Within DFT-PBEsol, Al3Co4Fe (P4/mmm) is found to have a net moment of 0.64 μB per atom.
WTi (Cmm2) was studied in DFT-r2SCAN, where its computed band gap equals 0.00 eV.